First-principles data

Crystal, Space group, Case, Theory, Remark, Result
unpassivated Cr₂O₃(011̄2) surface, -, "reaction Cr* + 3 CH3COOH(g) → Cr vacancy holding 3 H + Cr(CH3COO)3(g) at a top Cr atom (originally bonded to 5 O), 1.32 nm² supercell", rev-vdW-DF2//r2SCAN+rVV10, r2SCAN+rVV10 missed its lab check on which materials etch; the last uptake includes an O atom's return to its site, overall reaction energy per atom removed -1.04 eV
shorted MIM capacitor with a wurtzite Al₀.₆₇Sc₀.₃₃N(0001) dielectric and Pt(111) electrodes, -, "8 cation planes, zigzag-chain alloy, strained fcc platinum electrodes, atomically sharp interfaces, single domain, Mo interlayer substituting the first metal plane of the top electrode, polarization pointing away from the top electrode", PBEsol on r2SCAN+rVV10 geometries, not checked against measurements; an electrode reconstructed, Ez in the film (+z along the out-of-plane polarization) 7.8 MV/cm
dissociation of adsorbed MoO₂Br into adsorbed MoO₂ and Br on Mo/Si-terminated tetragonal MoSi₂(110), -, -, rev-vdW-DF2, "this method missed its lab check; no saddle, and the path may rise further", "activation energy along the proposed path, from the adsorbed reactant 0.15 eV"
reaction Rh(acac)(cod)* → Rh(cod)* + acac* on Rh(111) precovered with 5.1 O per nm², -, "1.57 nm² cell, acac: acetylacetonate, cod: 1,5-cyclooctadiene", optB88-vdW//rev-vdW-DF2, the same calculation in rev-vdW-DF2 missed its lab check on clean surfaces' barriers; DFT didn't follow the whole path, activation energy from the adsorbed reactant 0.30 eV; apparent activation energy relative to the gas-phase reactant -1.70 eV
MgSiO₃ in non-crystalline form, -, "reaction Si-O + H2 → Si-H + H-O of one molecule with one Si-O bond, at a representative 1.73 Å Si–O bond, with the attacked Si coordinated by 4 O, and the leaving O by 2 Si and 1 Mg at 94° and 158° to that bond", r2SCAN+rVV10, not checked against measurements; a learned potential made the glass; the search is unsure in glasses with a metal, E(pre-reaction complex) − E(empty glass) − E(free molecule) 1.04 eV
cubic Ga₇AlAs₈, "F4̄3m, cubic", "Sn_As, ordered alloy, 16e site, 4 Ga neighbours at a mean 2.46 Å", HSE, -, "shortest Sn–Ga bond length, q = 0 2.55 Å; off-center distance of the Sn dopant, charge state 0 0.04 Å"
cubic indium monophosphide, "F4̄3m, cubic", "C_P–C_P complex, q = +2", r²SCAN, "such values missed their lab check, which had only other elements; one k-point can split like atoms by about 0.3 eV", "initial-state shift in In 3d core-electron binding energy (ΔCEBE) from its perfect-crystal value, for a single atom 1.9 Å from the defect center 0.93 eV; In 3d core-electron binding energy shift ΔCEBE referenced to defect-free bulk (initial-state model, mean of 2 atoms at a distance of 3.0 Å from the defect centre) 1.09 eV; P 2p core-electron binding energy shift ΔCEBE referenced to defect-free bulk (initial-state model, mean of 2 atoms at a distance of 3.5 Å from the defect centre) 0.35 eV; P 2p core-electron binding energy shift ΔCEBE referenced to defect-free bulk (initial-state model, mean of 2 atoms at a distance of 3.6 Å from the defect centre) 0.73 eV; In 3d core-electron binding energy shift ΔCEBE referenced to defect-free bulk (initial-state model, mean of 2 atoms at a distance of 3.9 Å from the defect centre) 1.08 eV; initial-state shift in In 3d core-electron binding energy (ΔCEBE) from its perfect-crystal value, for a single atom 4.0 Å from the defect center 0.71 eV"
HfS2 (P-3m1) with Br on 2.08% of the S sites (6.2×10²⁰ cm⁻³), -, "bulk layered crystal, periodic array of neutral dopants, at the undoped r2SCAN+rVV10 lattice, no spin-orbit coupling", TASK on r2SCAN+rVV10 geometries, not checked against measurements, "change in VBM energy due to doping, with the host atom cores as reference -0.054 eV; remaining spectral weight at the top of the valence band 98 %; bromine character of the valence band edge 0.9 %; energy shift of the bottom of the conduction band on doping, with the cores of the host atoms lined up -0.037 eV; remaining spectral weight at the bottom of the conduction band 90 %; CBM weight on Br 0.2 %"
amorphous indium-zinc oxide (5:1 In:Zn), -, "O atom (bonded to 2 In and 1 Zn; 3.59 Å from the defect) at an O vacancy holding two H (charge +2; as one H on metal and a hydroxyl; the missing O was bonded to 3 In; nearest metals In at 2.0 Å, In at 2.3 Å, In at 2.7 Å, Zn at 2.8 Å and In at 3.5 Å)", r²SCAN, "not checked against measurements; a learned potential made the glass; without the cell's charged background, about 0.2 eV higher per unit of positive charge; with the core hole its sign may differ", "O 1s binding energy shift in the initial-state approximation, relative to the O mean in the pristine film 0.16 eV; initial-state ΔBE(O 1s) vs. the same atom without the defect -0.12 eV"
bulk AlP (F-43m) in which 3.12% of the phosphorus sites are occupied by oxygen (impurity density 7.6×10²⁰ cm⁻³), -, "ordered doping, neutral 3m-symmetry centers, lattice parameters constrained to undoped r2SCAN values, excluding spin-orbit coupling", HSE06 on r2SCAN geometries, not checked against measurements; one dopant per cell can't show mixed charge states, number of free carriers per dopant atom in the host bands 0.00
tetragonal Al₂SbAs, "P4̄m2, tetragonal", "Cl_Sb, alloy with an ordered atomic arrangement", HSE, "spin-orbit coupling matters here, and is left out", (+2/0) level relative to the valence band maximum 0.60 eV; (+2/0) level's depth below the conduction band minimum 0.74 eV
the reaction Al(CH3)3I* + Cu* → Al(CH3)2I* + Cu(CH3)* on Cu(111), -, -, harmonic transition-state theory on RPBE//rev-vdW-DF2, "an adsorbate has partly split; the path may rise further; only an estimate, as no saddle converged", "lg(kf/s⁻¹) at 200 °C, site-normalised, unit coverages 5.4; lg(kf/s⁻¹) at 300 °C, site-normalised, unit coverages 6.3; lg(kf/s⁻¹) at 400 °C, site-normalised, unit coverages 6.9"